DFT results

Calculations on the band of the N-H stretch of NH bonded to two Si (2 modes per cell) at the reacting site before the step N-H* + Hf(NMe2)4 → N-Hf(NMe2)3* + HNMe2 on β-Si3N4(10-10) functionalized with NH2 at 4.5/nm² and NH at 4.5/nm² (cell area 1.3 nm²) with rev-vdW-DF2 (remark: not checked against measurements) yield an integrated IR absorption intensity per cell, polarised along the surface normal of 6.2 km/mol. With PBEsol + non-self-consistent spin-orbit coupling on rescaled r2SCAN geometries, we obtain for a free-standing 2.96 nm thick (101) film of Al3Hf (I4/mmm, No. 139) (tI8 D0₂₂ lattice, 33-layer slab cut 0.90 Å above the next Al layer, Al termination top and bottom, at 300 K, current parallel to [1-1-1]) (remark: not checked against measurements; partly reconstructed from the ideal cut) a ballistic conductance normalised to width of 14.8 G₀/nm, a Sharvin conductance per unit cross section GSh/A of 0.389 ×10¹⁵ S/m², a bulk-normalized ballistic conductance per area of 0.811 and a ratio of electrical conductivity to that of the bulk for a common constant relaxation time of 0.671. With r2SCAN-D4//ωB97X-D3(BJ), we obtain for the gas-phase ligand exchange Rh(acac)(cod) + Al(CH3)2Cl → Rh(cod)Cl + Al(acac)(CH3)2 (acac: acetylacetonate, cod: 1,5-cyclooctadiene) (remark: not checked against measurements) a ΔH_rxn at 298 K of -41.2 kJ/mol. Calculations on H diffusion along the (10-13)[1-210] symmetric tilt grain boundary in hcp Ru with GGA-PBEsol (remark: the same calculation in r2SCAN missed its lab check) yield an E_segr vs the solute in its ground-state site in bulk Ru (<0 = bound) of -0.26 eV.